Computed values

## bare C54-TiSi2(001), surface Ti atom (bonded to 7 Si, and to N of the adsorbate; 0.1 Å below the adsorbate-free surface's top heavy atom) beside intact adsorbed NH, coverage 0.64 per nm²
r2SCAN+rVV10 results
remark: the thin slab distorts; the surface is metastable, as it has a lower form
Ti-Si bond length (min): 2.48 angstrom
maximum bond distance r_max(Ti–Si): 2.82 angstrom
distance from surface Ti to the bonded N atom of the adsorbate: 2.44 angstrom

## O-transfer step from adsorbed HCOOH to the Ir(100) surface, HCOOH* → CHOH* + O*
harmonic transition-state theory on RPBE//rev-vdW-DF2 results
log10(kf/s⁻¹) at 200 °C: 3.0
log10(kf/s⁻¹) at 300 °C: 4.5
log10(kf/s⁻¹) at 400 °C: 5.6
log10 of the backward rate constant in site⁻¹ s⁻¹ at 300 °C and unit coverages: 5.8
reactive sticking coefficient at 300 °C (log10): -10.5

## rhombohedral MoS2, Rh_Mo defect
DFT-HSE06 results
remark: less sure for a partly filled d or f shell; a charge may not be stable
(-1/-2) thermodynamic transition level above the valence band edge: 1.15 eV
(-1/-2) thermodynamic transition level below the conduction band edge: 0.14 eV

## cleavage of the Si–Cl bond in the Si(SiH3)3–Cl cluster model of halogen-etched silicon by OH⁻ in aqueous solution, 4 extra explicit H2O, [etchant] = 1 M, direct, adduct-free alternative to the lowest pathway found
LC-ωPBE-D3(BJ)/SMD//B3LYP-D4 results
remark: this method missed its lab check; rough, as a constrained structure stands in for a saddle
Gibbs energy of activation at 25 °C taken as the largest increase from the reactants or any preceding minimum: 35.5 kJ/mol